{"compound": "clean RuAl(110)", "system": "surface Ru atom (bonded to 6 Al and 4 Ru, and to O of the adsorbate; level with the adsorbate-free surface's top heavy atom) beside intact adsorbed MoOCl4, adsorbed at a surface density of 1.00 × 10¹⁴ per cm²", "method": "r2SCAN+rVV10", "remark": "at best metastable, as a reacted form is lower", "shortest bond length Ru-Al [Å]": 2.50, "longest bond length Ru-Al [Å]": 2.64, "shortest bond length Ru-Ru [Å]": 2.91, "longest bond length Ru-Ru [Å]": 3.04, "bond length Ru-O (to the adsorbate) [Å]": 2.41}